Calculated properties

When Hf2CrN (R-3m) is calculated with HSE03, the computed energy band gap is 0.00 eV.

We ran TM on Fe1 Mn1 (P4/mmm, No. 123) and found that its V/N is 10.3 A^3/atom.

We ran PET-OMAD-S (machine-learned potential) on Zr2Ru (I4/mmm) and found that its single-crystal elastic constant C44 is 59.22 GPa, its Poisson's ratio (Hill) is 0.295, its longitudinal wave velocity of the polycrystalline aggregate is 5.014 km/s, its speed of sound (shear waves, polycrystal) is 2.704 km/s and its θD from elastic constants is 340.2 K.

We ran GGA-PBEsol on Mg1 N2 Ti1 (Pnma, No. 62) and found that its computed minimum direct band gap is 0.582 eV.